Compound & Space group & Case & Method & Result \\
\hline
VCr5RhNi & Pmm2 & - & PBEsol & average DOS within approximately ±0.2 eV of the Fermi level 1.559 states/eV per atom; spin polarization ratio near the Fermi energy -0.45 %; maximum local spin moment 0.105 μB \\
ZnIrH6 & R-3 & - & BEEF-vdW & average DOS within approximately ±0.2 eV of the Fermi level 0.211 states/eV per atom \\
hexagonal close-packed Al & - & +5.4% shear strain between [0001] and [11-20] & WC & average DOS within approximately ±0.2 eV of the Fermi level 0.424 states/eV per atom; mean magnitude of the group velocity on the Fermi surface 14.45 10⁵ m/s; shear stress τ 0.530 GPa \\
Au3Cd4 & Immm & - & PBEsol & average DOS within approximately ±0.2 eV of the Fermi level 0.261 states/eV per atom \\
Mg2Cu2Ga3 & C2/m & - & PBEsol & average DOS within approximately ±0.2 eV of the Fermi level 0.270 states/eV per atom \\
TaCr8 & I4/mmm & - & r2SCAN & average DOS within approximately ±0.2 eV of the Fermi level 0.556 states/eV per atom \\
ScTaC2 & Pmmn & -2% uniaxial strain along [100] & PBEsol & average DOS within approximately ±0.2 eV of the Fermi level 0.150 states/eV per atom; ΔE vs. the undeformed cell 6.617 meV atom⁻¹; uniaxial normal stress (compression negative) -9.103 GPa \\
HfZr2CoNi2Al3 & Amm2 & +1% biaxial strain in the (001) plane & SOGGA & average DOS within approximately ±0.2 eV of the Fermi level 0.707 states/eV per atom; ΔE vs. the undeformed cell 2.047 meV atom⁻¹; ⟨σ_∥⟩ (tension positive) 2.250 GPa \\
LiZr3O6 & Cm & - & r2SCAN & average DOS within approximately ±0.2 eV of the Fermi level 0.358 states/eV per atom \\
ZrSeTe & P2_1/m & - & rev-vdW-DF2 & average DOS within approximately ±0.2 eV of the Fermi level 0.205 states/eV per atom \\
Mo2Ag3Co3 & Amm2 & +1.5% uniaxial strain along [010] & PBEsol & average DOS within approximately ±0.2 eV of the Fermi level 1.101 states/eV per atom; spin polarization ratio near the Fermi energy -0.06 %; maximum local spin moment 0.590 μB; ΔE vs. the undeformed cell 1.680 meV atom⁻¹; uniaxial normal stress (compression negative) 2.216 GPa \\
Pt4NiAl2Ge3 & Amm2 & - & HSE06 & average DOS within approximately ±0.2 eV of the Fermi level 0.280 states/eV per atom \\
Pd4Zn3Al & I4/mmm & - & WC & average DOS within approximately ±0.2 eV of the Fermi level 0.369 states/eV per atom \\
Cu2Te2Se & C2/m & - & HSE06 & average DOS within approximately ±0.2 eV of the Fermi level 0.414 states/eV per atom \\
HfRhAgSn & F-43m & on the lattice of TiRhAgSn & r2SCAN+SOC & average DOS within approximately ±0.2 eV of the Fermi level 0.216 states/eV per atom \\
Co2GaGe & Fm-3m & +1.5% uniaxial strain along [111] & PBEsol & average DOS within approximately ±0.2 eV of the Fermi level 0.414 states/eV per atom; mean magnitude of the group velocity on the Fermi surface 4.556 10⁵ m/s; spin polarization ratio near the Fermi energy 26.68 %; maximum local spin moment 0.616 μB; magnetocrystalline anisotropy energy (positive for an easy axis) -0.004 meV atom⁻¹; MCA energy density (+ easy axis, − easy plane) -0.060 MJ/m³ \\